{"formula": "Cd4S3Se", "sg": "Cm", "xc": "PET-OMat-S (machine-learned potential)", "lowest zone-center optical phonon frequency (negative if imaginary) [cm-1]": 38.84}
{"formula": "trigonal TlGeGaF6", "sg": "P3", "case": "lattice fixed to that of TlSnGaF6", "xc": "DFT (PBEsol)", "lowest zone-center optical phonon frequency (negative if imaginary) [cm-1]": 44.11, "average high-frequency dielectric constant": 2.767, "static refractive index n(0) averaged over directions": 1.663, "birefringence (ne − no)": -0.074}
{"formula": "cubic La2Hf2O7", "sg": "Fd-3m", "case": "lattice fixed to that of Lu2Hf2O7", "xc": "DFT (PBEsol)", "lowest zone-center optical phonon frequency (negative if imaginary) [cm-1]": 68.67, "average high-frequency dielectric constant": 4.824, "static refractive index n(0) averaged over directions": 2.196, "birefringence (ne − no)": 0.000}
{"formula": "In2Ti2O7", "sg": "C2/m", "case": "-2% biaxial strain in the (001) plane", "xc": "MACE-MPA-0 (machine-learned potential)", "lowest zone-center optical phonon frequency (negative if imaginary) [cm-1]": 100.8}